First-principles data

Ba₅Bi₃ (P6₃/mcm, #193) by r2SCAN → calculated density 6.03 g/cm3, energy relative to competing phases -37 meV/atom, cohesive energy 3.28 eV atom⁻¹; vs experiment: density 6.31 g/cm³ (Mn5Si3 type, X-ray diffraction)
MgAg₃Sn (Cmcm, #63) by r²SCAN+rVV10 → calculated density 8.34 g/cm3, energy relative to competing phases 30 meV/atom, cohesive energy 3.02 eV atom⁻¹, density of states at the Fermi level 0.27 per eV per atom
ZrNbB3 (Cmcm) by r2SCAN → calculated density 6.70 g/cm3, energy relative to competing phases 25 meV/atom, cohesive energy 7.09 eV atom⁻¹, density of states at the Fermi level 0.15 per eV per atom
K3AlF6 (Fm-3m) by r²SCAN+rVV10 → calculated density 2.80 g/cm3, energy relative to competing phases 22 meV/atom, cohesive energy 4.64 eV atom⁻¹
CrO₃ (Ama2, #40) by r2SCAN → calculated density 2.82 g/cm3, energy relative to competing phases 38 meV/atom, cohesive energy 4.64 eV atom⁻¹; vs experiment: density 2.81 g/cm³ (orthorhombic), cohesive energy 1733.6 kJ/mol (standard enthalpy of atomisation at 298 K)
RePt₂ (Immm, #71) by r2SCAN → calculated density 21.49 g/cm3, energy relative to competing phases 50 meV/atom, cohesive energy 6.41 eV atom⁻¹, density of states at the Fermi level 0.59 per eV per atom
Ca₃Al₂O₆ (I4/mmm, #139) by r2SCAN → calculated density 3.56 g/cm3, energy relative to competing phases 42 meV/atom, cohesive energy 6.02 eV atom⁻¹; vs experiment: Ca3Al2O6 (Pa-3): density 3.04 g/cm³ (293 K)
Pb₂AuI₇ (P1̄, #2) by r²SCAN+rVV10 → calculated density 6.48 g/cm3, energy relative to competing phases -4 meV/atom, cohesive energy 2.48 eV atom⁻¹
Ta₅Ni₈ (R3̄m, #166) by r2SCAN → calculated density 13.21 g/cm3, energy relative to competing phases 88 meV/atom, cohesive energy 6.15 eV atom⁻¹, density of states at the Fermi level 0.76 per eV per atom
CaPt₄In₆ (P6̄m2, #187) by r2SCAN → calculated density 10.95 g/cm3, energy relative to competing phases 41 meV/atom, cohesive energy 4.23 eV atom⁻¹, density of states at the Fermi level 0.41 per eV per atom
monoclinic CeTaO₄ (P2₁/c, #14) by r2SCAN → calculated density 7.93 g/cm3, energy relative to competing phases -46 meV/atom, cohesive energy 7.37 eV atom⁻¹
glaserite-type K₃ScV₂O₈ by r²SCAN+rVV10 → calculated density 3.13 g/cm3, energy relative to competing phases -34 meV/atom, cohesive energy 5.64 eV atom⁻¹
Co₃Sn₂ (R3̄m, #166) by r2SCAN → calculated density 8.73 g/cm3, energy relative to competing phases 111 meV/atom, cohesive energy 4.03 eV atom⁻¹, density of states at the Fermi level 0.45 per eV per atom
As₂O₂Te (I4/mmm, #139) by r²SCAN+rVV10 → calculated density 6.58 g/cm3, energy relative to competing phases 491 meV/atom, cohesive energy 3.24 eV atom⁻¹, density of states at the Fermi level 0.11 per eV per atom
Cu₃Ge (P6₃/mmc, #194) by r2SCAN → calculated density 8.83 g/cm3, energy relative to competing phases 19 meV/atom, cohesive energy 3.87 eV atom⁻¹, density of states at the Fermi level 0.25 per eV per atom
BaAl₄S₇ (Pmn2₁, #31) by r2SCAN → calculated density 2.82 g/cm3, energy relative to competing phases -1 meV/atom, cohesive energy 4.62 eV atom⁻¹
Dy3Lu2Te7 (C2/m) by r2SCAN → calculated density 7.65 g/cm3, energy relative to competing phases 51 meV/atom, density of states at the Fermi level 0.16 per eV per atom
Zr₂Mn₃Os (P6₃/mmc, #194) by r2SCAN → calculated density 9.24 g/cm3, energy relative to competing phases -21 meV/atom, cohesive energy 5.18 eV atom⁻¹, density of states at the Fermi level 0.83 per eV per atom
wurtzite ZnS by r2SCAN → calculated density 4.13 g/cm3, energy relative to competing phases -598 meV/atom, cohesive energy 3.18 eV atom⁻¹; vs experiment: density 4.09 g/cm³ (wurtzite 2H, X-ray density); ZnS (phase not stated): cohesive energy 3.16 eV per atom
Mn2Ni (I4/mmm) by r2SCAN → calculated density 7.13 g/cm3, energy relative to competing phases 4 meV/atom, cohesive energy 3.90 eV atom⁻¹, density of states at the Fermi level 0.72 per eV per atom
AgMn₁₆Cr₇O₃₂ (P1̄, #2) by HSE06 → calculated density 5.06 g/cm3, energy relative to competing phases 47 meV/atom
GdNb₂O₆ (P1̄, #2) by r²SCAN+rVV10 → calculated density 5.94 g/cm3, energy relative to competing phases 102 meV/atom, cohesive energy 7.04 eV atom⁻¹
HfCoAl₂ (Cmcm, #63) by LDA → calculated density 8.24 g/cm3, energy relative to competing phases 10 meV/atom, density of states at the Fermi level 0.50 per eV per atom
fluorite-type CoSi2 (Fm-3m) by r2SCAN → calculated density 5.10 g/cm3, energy relative to competing phases -81 meV/atom, cohesive energy 5.08 eV atom⁻¹, density of states at the Fermi level 0.32 per eV per atom; vs experiment: density 4.95 g/cm³ (cubic), cohesive energy 341.1 kcal/mol (latent heat of sublimation)